First-principles data

Q: What does MACE-MPA-0 (machine-learned potential) give for Zr4Ca3SrN8 in C2/m?
A: The E_f is -1.3 eV per atom.

Task: estimate the LDA result for GaIn6Mg2 in Immm (remark: doubtful: it includes the strain energy of another functional's geometry).
Answer: E_f 0.0 eV per atom

Q: What does PBEsol give for CaBa2F6 in Immm?
A: The E_f is -3.9 eV per atom.

Task: estimate the LDA result for CoAgCs2I2Cl4 in C2/m (remark: doubtful: it includes the strain energy of another functional's geometry).
Answer: E_f -1.2 eV per atom

Task: estimate the PBEsol result for Pd3PtIn4 in Im-3m.
Answer: E_f -0.5 eV per atom

Task: estimate the optB88-vdW result for ZrB12 in Fm-3m (remark: doubtful: it includes the strain energy of another functional's geometry).
Answer: E_f -0.2 eV per atom

Task: estimate the PBEsol result for AuCa6Sb2 in P-62m.
Answer: E_f -0.8 eV per atom

Task: estimate the PET-OMat-S (machine-learned potential) result for Hf2VTe6 in C2/m (remark: doubtful: it includes the strain energy of another functional's geometry).
Answer: E_f -0.6 eV per atom

Q: What does WC give for Al4GaP4As in Cm (remark: doubtful: it includes the strain energy of another functional's geometry)?
A: The E_f is -0.5 eV per atom.

Task: estimate the r2SCAN result for Ni2ScLaSi2 in P-3m1.
Answer: E_f -0.8 eV per atom

Task: estimate the r2SCAN+SOC result for SrPdIn2Ga2 in Cmc21.
Answer: E_f -0.5 eV per atom

Task: estimate the PBEsol result for In3Hf2Mg in Cmmm.
Answer: E_f -0.2 eV per atom

Q: What does SevenNet-l3i5 (machine-learned potential) give for MgAs2O6 in P-31m?
A: The E_f is -1.6 eV per atom.

Task: estimate the SCAN+rVV10 result for InKIBr2 in P1 (remark: doubtful: it includes the strain energy of another functional's geometry).
Answer: E_f -1.4 eV per atom

Task: estimate the PBEsol result for Au2Sn3 in R-3c.
Answer: E_f -0.1 eV per atom

Q: What does MS-B86bl give for Ti2Pt12ZnGa in I4/mmm (remark: doubtful: it includes the strain energy of another functional's geometry)?
A: The E_f is -0.7 eV per atom.

Q: What does MACE-MPA-0 (machine-learned potential) give for Hg3ZnBa8O12 in P1?
A: The E_f is -2.0 eV per atom.

Task: estimate the PET-MAD-S 1.6 (machine-learned potential) result for Zn2Cd4Se5Te in Cm.
Answer: E_f -0.7 eV per atom

Q: What does SG4 give for CdK2Rb2P2 in R-3m (remark: doubtful: it includes the strain energy of another functional's geometry)?
A: The E_f is -0.2 eV per atom.

Q: What does SevenNet-0 (machine-learned potential) give for Zn2PbSrO2S2 in P3m1 (remark: doubtful: it includes the strain energy of another functional's geometry)?
A: The E_f is -1.4 eV per atom.

Q: What does PBEsol give for Y2Rh2Zn in C2/c?
A: The E_f is -0.7 eV per atom.

Task: estimate the HSE06+D3(BJ) result for a nanosheet of VMoS4 in Cm (1-layer slab) (remark: doubtful: it includes the strain energy of another functional's geometry).
Answer: E_f -0.9 eV per atom

Q: What does r2SCAN+SOC give for GaInSc4N2 in P-6m2 (remark: doubtful: it includes the strain energy of another functional's geometry)?
A: The E_f is -1.4 eV per atom.

Task: estimate the r2SCAN result for ZrBa2Li2S5 in C2/m.
Answer: E_f -2.0 eV per atom

Task: estimate the PBEsol result for Sr2PtCu3As4 in P-4m2.
Answer: E_f -0.6 eV per atom

Task: estimate the r2SCAN result for Mg2Pb6Te5SSe2 in P1 (remark: doubtful: it includes the strain energy of another functional's geometry).
Answer: E_f -0.7 eV per atom

Q: What does PET-OMat-S (machine-learned potential) give for Cd3Mg2S4Se in R3m?
A: The E_f is -0.9 eV per atom.

Task: estimate the optPBE-vdW result for MgSrGe in Pnma (remark: doubtful: it includes the strain energy of another functional's geometry).
Answer: E_f -0.6 eV per atom

Task: estimate the HSE06 result for Sr2Pd2Au2As2BiSb in Imma.
Answer: E_f -0.7 eV per atom

Q: What does PBEsol give for scheelite-type ZrGeO4?
A: The E_f is -2.6 eV per atom.

Q: What does PET-OMAD-S (machine-learned potential) give for Ba3SrSeTe3 in Amm2?
A: The E_f is -1.8 eV per atom.

Q: What does MACE-MPA-0 (machine-learned potential) give for TiZrGe in Ima2?
A: The E_f is -0.6 eV per atom.